rMS-RPBEl gives YAlC in Cmcm (remark: doubtful: it includes the strain energy of another functional's geometry) a ΔE_f of -0.5 eV/atom.

MACE-MPA-0 (machine-learned potential) predicts that Na2Hg2CaBi2 in R-3m ((0001) biaxial strain, ε = -1%) has an energy relative to the unstrained structure of 0.600 meV atom⁻¹ and an average in-plane stress (tensile positive) of -0.308 GPa.